DFT results

## lanthanum lutetium oxide (No. 156), +1.5% uniaxial strain along [11-20]
PBEsol results
lowest q = 0 optical phonon frequency ν<sub>opt</sub> (minus sign if imaginary): 99.92 cm⁻¹

## F<sub>5</sub>OPb<sub>2</sub> (No. 12)
LDA results
average volume per atom: 15.1 A^3/atom